Calculated properties

According to r²SCAN+U, K2BaV2P4O16 (P-1, #2) has a formation energy of -2.66 eV/atom.